free-standing HfO₂ slab (parent phase: monoclinic P21/c, orientation: (1̄11), cation layers: 6), bare, doped with 1 N for O and 1 F for O per 44 Å² cell, dopants in the middle layers by r2SCAN+rVV10 (remark: not checked against measurements) => solution energy (taking up HF and NH3 and giving off H2O) 1.804 eV per N, absolute difference in vacuum-level step between the doped and undoped films 0.13 eV
polar o-phase (Pca21) Hf₀.₅Zr₀.₅O₂ (001) film with 6 layers of metal ions and vacuum on both sides, polar axis c, Hf and Zr in alternate planes, 1×2 cell, with 2 × (OH⁻ added on the positive face and H⁺ added on the negative face), doped with 2 N for O and 1 O vacancy per 53 Å² cell, dopants in the middle layers by r2SCAN on r2SCAN+rVV10 geometries (remark: not checked against measurements; includes the doped film's leaving its phase) => ΔE_sol (reactant NH₃, product H₂O) 2.626 eV per N